Relaxed structures from a DFT study of SF6 adsorbed on Si0.5Ge0.5(100), with OH on each dimer's Si and H on its Ge, on alternate sides of the row

They can include metastable forms and reference structures, such as a clean host or a free molecule. Learned potentials proposed many of the starting structures, and made any amorphous part.

A slab (F6Ge28H24O4SSi28), relaxed in r2SCAN+rVV10 with the first 32 atoms held:
91
Lattice="11.0667 0 0 0 11.0667 0 0 0 32" pbc="T T F"
H 3.598 0.842 5.015
H 9.121 0.841 5.006
H 4.704 1.916 5.021
H 10.257 1.954 5.036
H 0.807 3.582 5.037
H 6.372 3.599 5.017
H 1.93 4.685 5.029
H 7.483 4.721 5.046
H 9.133 6.326 5.044
H 3.584 6.371 5
H 4.724 7.489 5.036
H 10.237 7.505 5.044
H 0.831 9.102 5.049
H 6.342 9.119 5.042
H 1.928 10.234 5.017
H 7.467 10.225 5.018
Ge 2.767 0 5.959
Ge 8.3 0 5.959
Si 0 2.767 5.959
Ge 5.533 2.767 5.959
Ge 2.767 5.533 5.959
Si 8.3 5.533 5.959
Si 0 8.3 5.959
Si 5.533 8.3 5.959
Si 1.383 1.383 7.343
Ge 6.917 1.383 7.343
Si 4.15 4.15 7.343
Ge 9.683 4.15 7.343
Si 1.383 6.917 7.343
Si 6.917 6.917 7.343
Ge 4.15 9.683 7.343
Ge 9.683 9.683 7.343
Si 2.724 2.808 8.674
Si 0.047 5.518 8.703
Ge 5.538 5.528 8.722
Ge 2.754 8.277 8.741
Si 8.257 8.306 8.688
Si 5.548 11.051 8.714
Ge 11.065 0.042 8.761
Ge 8.333 2.737 8.786
Ge 4.119 1.39 9.988
Ge 9.663 6.906 9.991
Si 1.365 4.13 10.128
Si 6.937 4.155 10.065
Si 1.394 9.696 10.06
Si 9.712 1.392 10.227
Ge 4.165 6.917 10.214
Ge 6.909 9.674 10.166
Ge 5.54 2.77 11.382
Si 8.286 5.537 11.36
Ge 11.051 8.326 11.382
Si 2.77 11.056 11.352
Si 0.03 2.765 11.566
Ge 2.728 5.493 11.603
Si 5.543 8.308 11.625
Ge 8.337 11.062 11.645
Si 1.452 1.296 12.804
Si 6.985 6.842 12.831
Si 4.084 9.762 12.824
Ge 4.217 4.088 12.947
Ge 9.641 4.23 12.857
Ge 1.292 6.971 12.933
Si 9.779 9.623 12.934
Ge 6.827 1.425 12.962
Si 4.968 0.44 14.119
Ge 3.247 2.186 14.127
Si 6.044 5.095 14.118
Si 10.519 6.051 14.15
Ge 8.793 7.78 14.114
Ge 2.273 8.867 14.11
Si 0.534 10.607 14.079
Ge 7.769 3.337 14.157
O 0.249 0.111 15.612
H 2.82 2.521 15.568
H 8.177 3.015 15.607
O 5.566 5.537 15.644
H 8.363 8.114 15.555
H 2.67 8.538 15.559
O 10.793 5.706 15.748
O 5.26 10.943 15.651
H 0.359 5.009 15.942
H 6.137 6.153 16.112
F 8.288 11.059 16.146
H 5.451 0.535 16.323
H 0.064 10.52 16.287
F 9.341 1.126 17.741
F 7.259 9.845 17.697
F 9.482 9.967 17.684
S 8.3 11.02 17.715
F 7.116 1.004 17.754
F 8.311 10.979 19.287

A slab (F6Ge28H24O4SSi28), relaxed in r2SCAN+rVV10 with the first 32 atoms held:
91
Lattice="11.0667 0 0 0 11.0667 0 0 0 32" pbc="T T F"
H 3.598 0.842 5.015
H 9.121 0.841 5.006
H 4.704 1.916 5.021
H 10.257 1.954 5.036
H 0.807 3.582 5.037
H 6.372 3.599 5.017
H 1.93 4.685 5.029
H 7.483 4.721 5.046
H 9.133 6.326 5.044
H 3.584 6.371 5
H 4.724 7.489 5.036
H 10.237 7.505 5.044
H 0.831 9.102 5.049
H 6.342 9.119 5.042
H 1.928 10.234 5.017
H 7.467 10.225 5.018
Ge 2.767 0 5.959
Ge 8.3 0 5.959
Si 0 2.767 5.959
Ge 5.533 2.767 5.959
Ge 2.767 5.533 5.959
Si 8.3 5.533 5.959
Si 0 8.3 5.959
Si 5.533 8.3 5.959
Si 1.383 1.383 7.343
Ge 6.917 1.383 7.343
Si 4.15 4.15 7.343
Ge 9.683 4.15 7.343
Si 1.383 6.917 7.343
Si 6.917 6.917 7.343
Ge 4.15 9.683 7.343
Ge 9.683 9.683 7.343
Si 2.724 2.808 8.675
Si 0.049 5.516 8.702
Ge 5.538 5.528 8.721
Ge 2.756 8.273 8.742
Si 8.256 8.306 8.688
Si 5.546 11.053 8.715
Ge 0.001 0.041 8.76
Ge 8.333 2.737 8.787
Ge 4.118 1.391 9.993
Ge 9.664 6.905 9.987
Si 1.368 4.132 10.132
Si 6.934 4.156 10.066
Si 1.398 9.695 10.057
Si 9.717 1.394 10.225
Ge 4.166 6.912 10.217
Ge 6.905 9.674 10.165
Ge 5.531 2.78 11.388
Si 8.289 5.537 11.355
Ge 11.05 8.327 11.374
Si 2.771 11.051 11.356
Si 0.038 2.764 11.567
Ge 2.732 5.489 11.616
Si 5.539 8.305 11.627
Ge 8.337 11.065 11.636
Si 1.452 1.287 12.806
Ge 9.639 4.225 12.849
Si 6.99 6.842 12.823
Si 4.083 9.759 12.832
Ge 6.832 1.435 12.948
Ge 1.293 6.982 12.928
Si 9.764 9.613 12.919
Ge 4.213 4.082 12.977
Si 5.006 0.419 14.122
Ge 3.255 2.154 14.142
Si 6.055 5.106 14.126
Si 10.537 6.025 14.134
Ge 8.802 7.768 14.112
Ge 2.256 8.887 14.118
Si 0.487 10.608 14.077
Ge 7.775 3.337 14.16
H 8.364 8.121 15.547
H 2.788 2.482 15.574
H 8.206 2.99 15.597
O 5.619 5.604 15.649
H 2.656 8.54 15.565
O 5.381 10.894 15.626
O 0.011 11.057 15.603
O 10.885 5.481 15.662
H 6.101 6.36 15.997
H 0.584 0.61 16.064
H 5.967 0.361 16.17
H 0.322 6.073 16.227
F 5.442 2.801 16.588
F 6.512 1.612 18.131
F 6.727 3.828 18.091
F 4.301 1.835 18.235
S 5.51 2.841 18.165
F 4.514 4.049 18.188
F 5.588 2.855 19.735

A slab (F6Ge28H24O4SSi28), relaxed in r2SCAN+rVV10 with the first 32 atoms held:
91
Lattice="11.0667 0 0 0 11.0667 0 0 0 32" pbc="T T F"
H 3.598 0.842 5.015
H 9.121 0.841 5.006
H 4.704 1.916 5.021
H 10.257 1.954 5.036
H 0.807 3.582 5.037
H 6.372 3.599 5.017
H 1.93 4.685 5.029
H 7.483 4.721 5.046
H 9.133 6.326 5.044
H 3.584 6.371 5
H 4.724 7.489 5.036
H 10.237 7.505 5.044
H 0.831 9.102 5.049
H 6.342 9.119 5.042
H 1.928 10.234 5.017
H 7.467 10.225 5.018
Ge 2.767 0 5.959
Ge 8.3 0 5.959
Si 0 2.767 5.959
Ge 5.533 2.767 5.959
Ge 2.767 5.533 5.959
Si 8.3 5.533 5.959
Si 0 8.3 5.959
Si 5.533 8.3 5.959
Si 1.383 1.383 7.343
Ge 6.917 1.383 7.343
Si 4.15 4.15 7.343
Ge 9.683 4.15 7.343
Si 1.383 6.917 7.343
Si 6.917 6.917 7.343
Ge 4.15 9.683 7.343
Ge 9.683 9.683 7.343
Si 2.75 2.798 8.672
Si 0.034 5.521 8.699
Ge 5.528 5.535 8.724
Ge 2.751 8.279 8.742
Si 8.264 8.291 8.689
Si 5.542 11.065 8.713
Ge 0 0.038 8.764
Ge 8.334 2.736 8.788
Ge 4.144 1.403 10.033
Ge 9.648 6.886 10.024
Si 1.38 4.134 10.077
Si 6.928 4.156 10.059
Si 1.398 9.697 10.068
Ge 6.902 9.673 10.127
Si 9.713 1.391 10.229
Ge 4.157 6.924 10.223
Ge 5.568 2.813 11.444
Si 8.229 5.522 11.396
Ge 11.047 8.322 11.386
Si 2.77 11.062 11.371
Si 0.082 2.771 11.512
Ge 2.695 5.488 11.584
Si 5.537 8.345 11.605
Ge 8.322 11.033 11.618
Si 1.441 1.291 12.817
Ge 9.716 4.257 12.786
Si 6.968 6.907 12.831
Si 4.079 9.769 12.844
Ge 4.155 4.092 12.949
Ge 1.291 6.98 12.945
Si 9.769 9.613 12.927
Ge 6.799 1.367 12.979
Ge 8.618 2.544 14.101
Ge 8.794 7.782 14.135
Ge 2.269 8.875 14.131
Si 0.515 10.582 14.095
Si 4.944 0.426 14.185
Ge 3.224 2.182 14.159
Si 5.562 5.583 14.162
Si 10.535 6.04 14.163
H 9.684 1.436 14.312
F 6.496 4.671 15.109
O 4.718 6.623 15.103
H 2.781 2.539 15.585
H 3.932 6.322 15.568
H 8.364 8.14 15.564
H 2.642 8.56 15.583
O 10.965 5.547 15.679
O 0.271 10.921 15.696
O 5.283 10.952 15.697
F 8.537 3.088 15.81
H 10.685 0.53 15.907
H 10.329 4.995 16.148
H 5.409 0.584 16.355
F 5.554 2.365 16.948
S 6.876 3.099 17.804
F 7.496 1.667 17.855
F 8.13 3.623 18.735
F 5.985 3.021 19.087

A slab (F6Ge28H24O4SSi28), relaxed in r2SCAN+rVV10 with the first 32 atoms held:
91
Lattice="11.0667 0 0 0 11.0667 0 0 0 32" pbc="T T F"
H 3.598 0.842 5.015
H 9.121 0.841 5.006
H 4.704 1.916 5.021
H 10.257 1.954 5.036
H 0.807 3.582 5.037
H 6.372 3.599 5.017
H 1.93 4.685 5.029
H 7.483 4.721 5.046
H 9.133 6.326 5.044
H 3.584 6.371 5
H 4.724 7.489 5.036
H 10.237 7.505 5.044
H 0.831 9.102 5.049
H 6.342 9.119 5.042
H 1.928 10.234 5.017
H 7.467 10.225 5.018
Ge 2.767 0 5.959
Ge 8.3 0 5.959
Si 0 2.767 5.959
Ge 5.533 2.767 5.959
Ge 2.767 5.533 5.959
Si 8.3 5.533 5.959
Si 0 8.3 5.959
Si 5.533 8.3 5.959
Si 1.383 1.383 7.343
Ge 6.917 1.383 7.343
Si 4.15 4.15 7.343
Ge 9.683 4.15 7.343
Si 1.383 6.917 7.343
Si 6.917 6.917 7.343
Ge 4.15 9.683 7.343
Ge 9.683 9.683 7.343
Si 5.534 0.013 8.697
Si 2.726 2.811 8.686
Si 0.061 5.511 8.722
Ge 5.535 5.524 8.722
Ge 2.761 8.257 8.74
Si 8.266 8.295 8.676
Ge 11.064 0.044 8.758
Ge 8.318 2.746 8.79
Ge 4.121 1.404 10.013
Ge 9.655 6.892 10.003
Si 1.398 9.681 10.035
Si 6.903 4.146 10.084
Ge 6.926 9.715 10.086
Si 9.712 1.41 10.214
Si 1.402 4.14 10.174
Ge 4.173 6.896 10.231
Si 2.752 11.045 11.334
Ge 5.539 2.766 11.449
Si 8.243 5.53 11.378
Ge 0.01 8.3 11.364
Si 5.538 8.4 11.521
Si 0.01 2.788 11.569
Ge 8.35 11.045 11.598
Ge 2.793 5.473 11.717
Si 7.057 7.068 12.71
Si 1.379 1.244 12.759
Si 4.064 9.748 12.8
Ge 6.844 1.352 12.945
Ge 9.616 4.259 12.88
Si 9.794 9.613 12.877
Ge 1.291 6.967 12.958
Ge 4.22 3.967 13.123
F 6.029 6.314 13.755
Si 4.97 0.376 14.113
Ge 3.155 2.026 14.105
Ge 8.819 7.837 14.108
Ge 2.257 8.877 14.116
Si 0.481 10.585 14.06
Ge 7.957 3.099 14.244
Si 10.509 6.074 14.181
Si 5.859 4.083 14.941
H 8.587 2.52 15.523
H 8.298 8.229 15.496
H 2.699 2.315 15.556
H 2.681 8.56 15.558
O 5.317 10.895 15.633
O 11.051 11.037 15.574
O 10.815 5.676 15.744
H 5.829 6.154 15.801
F 5.442 2.825 15.896
F 2.502 5.474 15.951
H 0.686 5.59 15.969
H 0.6 0.489 16.099
O 5.739 5.246 16.106
H 5.599 0.509 16.252
S 3.317 4.646 17.265
F 1.891 4.398 17.867
F 3.587 6.061 17.853
F 3.974 3.991 18.615
